When a Ti-on-Ta substitution (Ti$_{Ta}$) (10-fold site) in tantalum silicide (Ta$_2$Si) in #62 (1/16 substitution) is calculated with r2SCAN+rVV10, the N(E) within ~0.4 eV of E$_F$ is 0.318 states/eV per atom.
When cesium potassium rubidium telluride (Cs$_2$KRbTe$_6$) in #8 is calculated with DFT-PBEsol, the V/N is 40.3 A^3/atom.
When a (110) slab of rubidium mercury oxide (Rb$_2$HgO$_2$) in #139 (11.6 Å thick film) is calculated with HSE12s+SOC (remark: doubtful: it includes the strain energy of another functional's geometry), the surface energy is 0.15 J m-2.
When the (001) FeSeS surface in #198 (5.5 Å thick film) is calculated with r2SCAN+rVV10, the calculated E$_g$^dir is 0.821 eV.
We ran DFT-r2SCAN on a Bi-on-vanadium substitution (Bi$_{V}$) (site 1 of 3) in vanadium sulfide (V$_5$S$_8$) in #12 (1/10 substitution) and found that its total magnetization of the cell is 16 Bohr magnetons and its maximum local spin moment is 2.005 Bohr magnetons.
We ran DFT-r2SCAN on a (100) slab of titanium ruthenium cobalt silicide (Ti$_2$RuCoSi$_2$) in #31 (5.7 Å thick film) and found that its surface energy is 2.51 J m-2.
We ran AM05 on Mn substituting for Au in Nb3Au2 in I4/mmm (1 in 10) and found that its N(E) within ~0.4 eV of E$_F$ is 0.729 states/eV per atom, its spin polarization ratio near the Fermi energy is -7.78 %, its total magnetization of the cell is 3.235 Bohr magnetons and its maximum local spin moment is 3.105 Bohr magnetons.
When a neutral Pd vacancy in YPdGa2 in Cmcm (32-atom cell) is calculated with HISS, the N(E) within ~0.4 eV of E$_F$ is 0.324 states/eV per atom.